We ran r2SCAN on Hf5Al (P-62m) and found that its near-Fermi-level density of states (DOS, window half-width ≈ 0.4 eV) is 0.695 states/eV per atom.
We ran r2SCAN on a (110)-oriented cubic TaW2Mo surface (F-43m) (film thickness 4.5 Å) and found that its vacuum work function is 4.51 eV.
When tetragonal Na2Fe2OSe2 (I4/mmm) is calculated with PET-OMat-S (machine-learned potential), the B_0 is 50 GPa.
We ran HSE06 on a (100)-oriented tetragonal Rb3AuI2 surface (I4/mmm) (film thickness 10.2 Å) and found that its EA is 1.68 eV.